Formula; Space group; Functional; Result
Sr5BiNi2O10; I4/mmm; r²SCAN+U; "⟨V_Bader⟩(Sr) 15.8 Å3; ⟨V_Bader⟩(Bi) 20.5 Å3; ⟨V_Bader⟩(Ni) 7.2 Å3; ⟨V_Bader⟩(O) 13.5 Å3"
C12H14AgF6N6Sb; C2/c; r²SCAN+rVV10; "⟨V_Bader⟩(Ag) 24.4 Å3; ⟨V_Bader⟩(Sb) 8.2 Å3; ⟨V_Bader⟩(C) 8.3 Å3; ⟨V_Bader⟩(N) 12.5 Å3; ⟨V_Bader⟩(H) 5.8 Å3; ⟨V_Bader⟩(F) 16.3 Å3"
LiIn2Br3; Pnma; r²SCAN+rVV10; "⟨V_Bader⟩(Li) 3.7 Å3; ⟨V_Bader⟩(In) 30.9 Å3; ⟨V_Bader⟩(Br) 38.5 Å3"
MgGa3Al; Cmce; r2SCAN; "⟨V_Bader⟩(Mg) 6.7 Å3; ⟨V_Bader⟩(Ga) 23.0 Å3; ⟨V_Bader⟩(Al) 15.7 Å3"
ScFeSi; I4/mmm; r2SCAN; "⟨V_Bader⟩(Sc) 11.5 Å3; ⟨V_Bader⟩(Fe) 13.2 Å3; ⟨V_Bader⟩(Si) 22.7 Å3"
Mg2ZrPd; F-43m; r2SCAN; "⟨V_Bader⟩(Mg) 7.1 Å3; ⟨V_Bader⟩(Zr) 19.5 Å3; ⟨V_Bader⟩(Pd) 40.2 Å3"
C6H6KLiO7; P-1; r²SCAN+rVV10; "⟨V_Bader⟩(K) 18.9 Å3; ⟨V_Bader⟩(Li) 3.0 Å3; ⟨V_Bader⟩(H) 4.5 Å3; ⟨V_Bader⟩(C) 5.9 Å3; ⟨V_Bader⟩(O) 16.1 Å3"
KF·4H2O; P21/c; r²SCAN+rVV10; "⟨V_Bader⟩(K) 20.9 Å3; ⟨V_Bader⟩(O) 22.0 Å3; ⟨V_Bader⟩(H) 1.9 Å3; ⟨V_Bader⟩(F) 15.3 Å3"
Sr3CaMn2Ti2O12; Cmm2; r²SCAN+U; "⟨V_Bader⟩(Sr) 15.0 Å3; ⟨V_Bader⟩(Ca) 12.0 Å3; ⟨V_Bader⟩(Mn) 6.5 Å3; ⟨V_Bader⟩(Ti) 6.5 Å3; ⟨V_Bader⟩(O) 12.0 Å3"
Sc6Sb5Te; C2/m; r²SCAN+rVV10; "⟨V_Bader⟩(Sc) 12.2 Å3; ⟨V_Bader⟩(Sb) 38.1 Å3; ⟨V_Bader⟩(Te) 37.7 Å3"
LuNiH4; Cmcm; r2SCAN; "⟨V_Bader⟩(Lu) 13.1 Å3; ⟨V_Bader⟩(Ni) 11.4 Å3; ⟨V_Bader⟩(H) 5.4 Å3"
LaPaPt2Ge2; P-3m1; r2SCAN; "⟨V_Bader⟩(La) 22.0 Å3; ⟨V_Bader⟩(Pa) 19.6 Å3; ⟨V_Bader⟩(Pt) 24.3 Å3; ⟨V_Bader⟩(Ge) 19.8 Å3"
Sr2MnN3; P-1; r2SCAN; "⟨V_Bader⟩(Sr) 17.3 Å3; ⟨V_Bader⟩(Mn) 8.4 Å3; ⟨V_Bader⟩(N) 16.5 Å3"
FrNiTiOF5; Imma; r²SCAN+U; "⟨V_Bader⟩(Fr) 39.6 Å3; ⟨V_Bader⟩(Ni) 8.7 Å3; ⟨V_Bader⟩(Ti) 6.6 Å3; ⟨V_Bader⟩(O) 15.0 Å3; ⟨V_Bader⟩(F) 13.8 Å3"
K3YSb2Te6; C2/m; r²SCAN+rVV10; "⟨V_Bader⟩(K) 22.6 Å3; ⟨V_Bader⟩(Y) 16.8 Å3; ⟨V_Bader⟩(Sb) 25.1 Å3; ⟨V_Bader⟩(Te) 47.8 Å3"
Cs4Sr3F10; I4/mmm; r2SCAN; "⟨V_Bader⟩(Cs) 37.1 Å3; ⟨V_Bader⟩(Sr) 16.3 Å3; ⟨V_Bader⟩(F) 18.2 Å3"